{"formula": "SrMgS2", "sg": "Pmmn, orthorhombic", "xc": "r2SCAN", "calculated direct band gap [eV]": 2.813}
{"formula": "MgS", "sg": "P3m1, trigonal", "xc": "DD-r²SCANH", "calculated direct band gap [eV]": 5.691}